DFT results

According to DFT-r2SCAN, TaAu3 (P-6m2) has a unscreened plasma energy of free electrons of 5.65 eV, a least unscreened plasma energy over polarisations of 4.61 eV, a lowest plasmon of 12.01 eV, a plasmonic quality −ε1/ε2 at 633 nm of 0.62, a sunlight absorbed by an opaque piece of 35 % and a daylight through a 10 nm film of 22 %.